Computed values

TDDFT on the F centre (PBE0, in an embedded cluster) run on cubic Mg₄Al₆O₁₃ (space group I-43m) finished: mean energy of the F centre's absorption band by TDDFT = 5.24 eV, photon energy of the lowest part of the F centre's band by TDDFT = 4.76 eV, splitting of the F centre's band by TDDFT = 0.82 eV